c-BN:C (F-43m) with C_N on 1.56% of N sites, 1.3×10²¹ cm⁻³, neutral dopant in a 3m configuration, repeated periodically, cell clamped at the dopant-free r2SCAN lattice, SO coupling ignored; r2SCAN meta-GGA (remark: not checked against measurements; another form is close in energy, and other methods may prefer it); ΔE_V on doping (host-core aligned): 0.093 eV; unfolded spectral weight of the valence band maximum: 80 %; C character of the VBM: 6.3 %; spin splitting at the top of the valence band (E_minority − E_majority): -0.106 eV; doping-induced conduction band edge shift (aligned at the host cores): 0.041 eV; band-unfolding weight of the CBM state: 100 %
a-InGaZnO (In:Ga:Zn = 3:2:1), O atom (bonded to 2 In, 1 Ga and 1 Zn; 3.94 Å from the defect) at an O vacancy holding one H (charge -1; as H on metal; the missing O was bonded to 2 In, 1 Ga and 1 Zn; nearest metals Ga at 1.9 Å, Zn at 2.1 Å, In at 2.2 Å, In at 2.4 Å and In at 3.6 Å); HSE06 on r2SCAN geometries (remark: such values missed their lab check; a learned potential made the glass; it may ionize in a larger cell; metals trap two of the electrons, and in HSE06 such forms are almost never as stable as charge +1); NQCC C_Q for ¹⁷O: -4.42 MHz
reactant complex of the gas-phase reaction Hf(CH3O)(MeCp)2(CH3) + HOSiH2OSiH2OH → Hf(OSiH2OSiH2OH)(CH3O)(MeCp)(CH3) + MeCpH, singlet; path: direct proton transfer from the second OH; second reactant: a molecular model of a pair of neighbouring silanols; surface modeled: silica; MeCpH: 1-methylcyclopentadiene; ωB97X-D3(BJ); Hf–O separation for the bond created by the reaction: 3.95 Å; bond order (Mayer) of the Hf–O bond formed on going from reactants to products: 0.04; H–C separation for the bond created by the reaction: 3.07 Å; bond order (Mayer) of the H–C bond formed on going from reactants to products: 0.00; H–O separation for the bond created by the reaction: 3.15 Å; bond order (Mayer) of the H–O bond formed on going from reactants to products: 0.00
clean (10-10) surface of GaN, I atom (in H2ISi; bonded to Si, and to Ga of the surface) of reacted SiH2I2 (split into H2ISi (on Ga and N) and I (on Ga)), coverage 1.01 × 10¹⁴ cm⁻²; r2SCAN on r2SCAN+rVV10 geometries (remark: other products may be lower); Q_Bader of I (ground state): -0.48 e; I Bader charge (core-hole state, incl. hole charge): 0.12 e; ΔN_Bader of the adsorbate (core-hole state minus ground state, overestimates charge transfer): 0.27
wurtzite AlN, C substituting for N next to S substituting for N, q = +1, S = 1/2, approximate Cs symmetry; HSE06 hybrid DFT; total spin population on the Al atoms: 0.14 electrons; total spin population on the C atoms: 0.64 electrons; total spin population on the N atoms: 0.15 electrons; total spin population on the S atoms: 0.07 electrons
N_O-H complex near the a-SiO2/a-InGaZnO4 interface, depth in a-SiO2 = 1.3 Å, relative to interface 1; HSE06 hybrid DFT (remark: one site in one model; shallow levels aren't counted; the passivant doesn't stay bonded at the defect); stable defect charge at E_F − E_V = 0, with E_V that of a-InGaZnO4: 1 e; charge state of lowest formation energy at the conduction band minimum of amorphous InGaZnO4: 0.00 e
SiO2 on the polar faces of Al0.25Ga0.75N, N atom (bonded to 1 Si at 1.74 Å, 1 Al at 2.00 Å and 2 Ga at 2.02 to 2.05 Å; bonded to the added Si; 1.3 Å into the Al0.25Ga0.75N from the interface at the metal face (0001) of Al0.25Ga0.75N) at a Ga dangling bond (backed by three N) with Si in place of the Ga (charge +2; 1.6 Å into the Al0.25Ga0.75N from the interface at the metal face (0001) of Al0.25Ga0.75N) in a stack; r2SCAN ΔSCF on HSE06 geometries (remark: atoms' shifts narrowly missed their lab check; one small model of the interface); N 1s core-level shift (CLS) from the mean binding energy inside the Al0.25Ga0.75N in the absence of the defect: 1.45 eV
reaction of [Sn(C2O4)(OH)2(H2O)2] with C2H2O4 in water to give [Sn(C2O4)2(H2O)2] and 2 H2O, ligand, in any protonation state: oxalate; DLPNO-CCSD(T)/CBS//B3LYP-D4 plus ωB97M-V/SMD solvation with no outer waters (remark: not checked against measurements, and ωB97M-V/SMD's mean absolute error on binding constants is 9.3 log units); log10(K_eq) at T = 25 °C: 3.1
tetragonal TiPbO3 (P4mm), Mn substituting for Pb; r2SCAN meta-GGA; QTAIM charge of the Mn atom with the defect in the +1 charge state: 1.71 e
lone F ad-atom on Os(0001); DFT (PBEsol) (remark: the same calculation in r2SCAN+rVV10 missed its lab check on barriers); E_a for hopping along the fast-diffusion direction: 0.206 eV
Ni(CO) on δ-Ni2Si(100) in the b < a < c setting, Ni-terminated, precovered with CO (5.7 nm⁻²), surface cell area 1.05 nm²; rev-vdW-DF2; Bader net charge Q_ads: -0.10 e; work function shift upon adsorption: 0.08 eV; largest harmonic frequency of the adsorbed species: 2026 cm-1
bare (110)-oriented tantalum surface, ordered monolayer of the carboxylic acid C13H26O2 (R-COOH → RCOO* + ½ H2, R = dodecyl), molecules packed at 5.21 per nm², 2 to a cell; r2SCAN+rVV10 on rev-vdW-DF2 geometries (remark: this kind of calculation missed its lab check; such changes were mostly too negative; a carboxylate has bent over, and binds through its carbon too); work-function modification Δϕ due to the coating: -1.46 eV
CdF2(111), ligand transfer F* + AlCl(CH3)2 → Cl* + AlF(CH3)2, which hands Cl to a top Cd atom (originally bonded to 7 F), 1.50 nm² cell; r2SCAN+rVV10 (remark: not checked against measurements); pre-reaction adsorption energy, negative for a bound state: -2.06 eV; energy of the separated products relative to the separated reactants: -0.98 eV
zircon-type HfSiO4, Mn substituting for Hf, charge -1, spin 2, about C2v symmetry, nucleus: O with 1 Si at 1.63 Å, 1 Mn at 2.10 Å and 1 Hf at 2.21 Å, 2.1 Å from the atom with the most spin, mean of 2 alike; HSE06 hybrid DFT; ¹⁷O Fermi contact term: -8.09 MHz; ¹⁷O anisotropic HFCC A_aniso (A∥ = A_iso + 2A_aniso): -0.64 MHz; net unpaired spin inside the atomic Voronoi polyhedron: 0.021 electrons; integrated s spin density inside the atomic PAW sphere: 0.003 electrons; integrated p spin density inside the atomic PAW sphere: 0.006 electrons
second saddle point along the reaction path for Zr–O bond rupture by HF in water-solvated Zr(OH)F2-OZr(OH)3 (cluster model for ZrO2), 3 further explicit waters, etchant at 1 mol/L, a path on which the metal first binds the new group; at this point: H transfer; ωB97M-V/SMD//B3LYP-D4; Wiberg bond index of the Zr–O bond to the leaving group: 0.75; IAO charge on the central Zr atom: 1.85 e; IAO charge q(O) of the leaving atom: -0.87 e
hydroxylated β-Ga2O3(010), with 5.8 terminal OH and 5.8 bridging OH per nm², C atom (bonded to 3 H and O) of intact adsorbed MeOH, coverage 0.73 per nm²; HSE06 ΔSCF on r2SCAN+rVV10 geometries (remark: its lab check passed, but had no case like this); binding energy E_b of the carbon 1s level with respect to the vacuum level of the surface without adsorbates (calibrated to one measured line): 292.00 eV
Si(CH3)(OH)2-NHSiH3 + NH4⁺/F⁻ (aqueous Si–N cleavage, SiCN cluster model), associative mechanism, 3 additional explicit waters, preformed etchant complex at 1 mol/L; PBE0-D3(BJ)/SMD//B3LYP-D4 (remark: this method missed its lab check; ωB97M-V's Si-N barriers are far below those from measured etch rates); maximum Gibbs energy rise from the reactants or any minimum to a later transition state at 25 °C: 60.4 kJ/mol; log10 k (Eyring, per bond, k in s⁻¹, 25 °C, 1 M preassociated etchant): 2.2
second intermediate in the aqueous cleavage of the Si-O bond of Si(NH2)3-OSiH3 (a cluster model of silicon oxynitride) by water (helped by NH3), 3 further explicit waters, etchant at 1 mol/L, associative path; at this point: adduct; ωB97M-V/SMD//B3LYP-D4; Wiberg bond index of the Si–O bond to the leaving group: 0.58; IAO charge on the central Si atom: 1.76 e; IAO charge q(O) of the leaving atom: -1.03 e
ZrHfO4 (Pc), N substituting for O next to Ta substituting for Hf, ordered alloy, lowest-energy configuration for each charge state; r2SCAN meta-GGA (remark: the supercell may bias an open shell's anisotropy; not checked against measurements); lowest of the three principal elastic dipole components, charge -1, Fermi level pinned to the VBM (positive = lattice dilation): -2.2 eV; intermediate principal value of the elastic dipole tensor (positive = expansive) for charge state -1, Fermi level at the VBM: 3.5 eV; largest principal elastic dipole component, q = -1, Fermi level referenced to and set at the VBM (positive sign for lattice dilation): 4.9 eV
gaseous Bi(SiH3), name: (silyl)bismuth; binary-encounter-Bethe (BEB) theory on G0W0 levels//ωB97X-D3(BJ) (remark: not checked against measurements); total electron-impact ionization cross section Q_ion(70 eV): 10.1 Å²; total electron-impact ionization cross section Q_ion(100 eV): 9.08 Å²; total electron-impact ionization cross section Q_ion(200 eV): 6.41 Å²; total electron-impact ionization cross section Q_ion(500 eV): 3.44 Å²; total electron-impact ionization cross section Q_ion(1000 eV): 2.01 Å²
a free-standing (001) film of 7 cation layers cut from α-PbO2-type (Pbcn) SnO2, indexed on a 4.7 × 5.7 × 5.2 Å cell, bare; r2SCAN+rVV10 (remark: this method missed its lab check); deviation of the cation interplanar spacing d_1,2 from its bulk value (planes indexed from the surface, averaged over the two film surfaces): 0.5 %; deviation of the cation interplanar spacing d_2,3 from its bulk value (planes indexed from the surface, averaged over the two film surfaces): 1.6 %; deviation of the cation interplanar spacing d_3,4 from its bulk value (planes indexed from the surface, averaged over the two film surfaces): -0.2 %
otherwise H-covered Si(110), band of the Si-H stretch of SiH bonded to three Si (2 modes per cell) beside the reacting site before the step BH3(g) → BH2* + H* (at two bonded surface atoms (bare Si and bare Si)), 1.3 nm² cell; r2SCAN+rVV10; average interatomic distance in the bonds that stretch: 1.496 Å; Cartesian IFC between the bonded atoms in the bond direction: 15.7 eV/Å²
substrate-free ZrO2 film with a thickness of 6 cation layers, cut parallel to the (010) plane of the polar Pca21 crystal, polar c axis, coverage of 1 H2O per 27 Å² on each face; HSE06 on r2SCAN+rVV10 geometries (remark: not checked against measurements; the bare film is only metastable; sensitive to the arrangement of H); IE shift vs. bare film (from bulk E_v, avg. of both faces): -0.70 eV
V_O–2H complex near the Al2O3/Al0.25Ga0.75N(0001) interface, 0.8 Å from the Ga-face Al0.25Ga0.75N (0001) interface (interface 1) into the amorphous Al2O3; HSE06 hybrid DFT (remark: one site in one model); net spin moment, q = 0: 0.00 μB
the reaction C2* → 2 C* on Al/Co-terminated CoAl(110) precovered with 3.3 I per nm², 0.91 nm² cell; harmonic transition-state theory on optB88-vdW//rev-vdW-DF2 (remark: the same calculation in rev-vdW-DF2 missed its lab check on clean surfaces' barriers; the barrier may be too high, as the path starts above the reactants' lowest state; the saddle has no imaginary mode on a rigid slab; the surface itself rearranges); lg(k_fwd/s⁻¹) at 200 °C: -8.1; lg(k_fwd/s⁻¹) at 300 °C: -4.4; lg(k_fwd/s⁻¹) at 400 °C: -1.9; log10 of the reverse rate coefficient in s⁻¹ per surface site at 300 °C, for unit coverages of the reacting species: -4.4
gas-phase silyl-transfer TS leading from the reactants Ti(CH3)Cl3 and Si2Cl6 to the products Ti(SiCl3)(CH3)Cl2 and SiCl4, on the singlet potential energy surface; ωB97X-D3(BJ); imaginary frequency magnitude: 150 cm-1; length of the additional Ti-Cl bond between the two reactants: 2.50 Å; Ti–Cl Mayer BO (additional inter-reactant bond): 0.51; sum of Hirshfeld charges on the atoms of the first reactant: -0.02 e
bilayer of BiTeCl (Te-Bi-Cl from the bottom) in AbC BaC stacking, stacking sequence read from the bottom up, capital letters denote anions; DFT-LDA (remark: not checked against measurements); VBM relative to the vacuum level above: -6.912 eV; CBM energy referenced to the top-surface vacuum level: -5.811 eV
interstitial H near the interface of amorphous Al2O3 on amorphous Si3N4, 2.4 Å into the amorphous Si3N4 from interface 2, bonded to 1 N at charge +1, bonded to 1 Si at charge -1, Fermi level at the VBM of amorphous Si3N4, against H2 molecules; HSE06 hybrid DFT (remark: one site in one model; not converged with the cell's size; not checked against measurements); E^f (q = 0): 1.24 eV; E^f (q = -1): 1.80 eV
the reaction AlH3(N(CH3)3)* → AlH2(N(CH3)3)* + H* on Al/Ni-terminated NiAl(110) precovered with 2.4 dmap per nm², 1.64 nm² cell, dmap: 1-dimethylamino-2-propoxide; harmonic transition-state theory on r2SCAN+rVV10//rev-vdW-DF2 (remark: the same calculation in rev-vdW-DF2 missed its lab check on clean surfaces' barriers; the layer has a lower arrangement that the search missed; any barrier to entering the layer is left out; may be too fast, as any rise to the separated fragments isn't counted); common logarithm of the reaction probability per surface collision from the gas phase at 300 °C, layer blocking not included: 0.0
dimer-reconstructed Si0.5Ge0.5(100) bearing OH on Si and H on Ge in all dimers, in an alternating left-right pattern along the row, surface Si atom (bonded to O, Si and Ge, and to O of the adsorbate; 1.4 Å below the adsorbate-free surface's top heavy atom) beside reacted hexafluoroacetylacetone (enol) (inserted into a surface Ge-Si bond), coverage 0.82 × 10¹⁴ cm⁻²; r2SCAN ΔSCF on r2SCAN+rVV10 geometries (remark: its lab check passed, but had no case like this; one random arrangement of the alloy; other products may be lower); binding energy E_b of the silicon 2p3/2 level with respect to the vacuum level of the surface without adsorbates (calibrated to one measured line): 105.41 eV; Si 2p3/2 core-level shift with respect to the substrate line: 1.77 eV; Si 2p3/2 XPS shift due to initial-state effects, measured from the substrate's own peak: 1.01 eV; Si 2p3/2 core-level shift from the substrate line (final-state part only): 0.76 eV
diffusion of the interstitial O along the coincidence interface of Al-terminated θ-CuAl2(001) with N-terminated WC-type TaN(0001), surface cell ratio 3:15, misorientation 15°, ε1 = 0.1% and ε2 = -3.7% in TaN; DFT (PBEsol) (remark: the same calculation in r2SCAN missed its lab check; an idealized interface); ΔE_m ([010]): 2.10 eV; ΔE_m ([-100]): 2.10 eV; lowest-direction migration energy relative to bulk: 0.92 eV; migration barrier in the easiest direction minus the bulk's, plus the segregation energy: 0.09 eV
the reaction NiH(tmeda)Cl* + H* → Ni(tmeda)Cl* + H2* on Al-terminated Ni2Al3(10-11), tmeda: tetramethylethylenediamine; rev-vdW-DF2; Ni-H separation at the saddle point for the dissociating bond: 1.90 Å; d_TS(H–H) of the forming bond: 1.00 Å; absolute value of the transition-state imaginary frequency, frozen slab: 798 cm-1; net QTAIM charge on the adsorbate in the transition state: -2.64 e; zero-point vibrational energy correction to the forward reaction barrier: -0.10 eV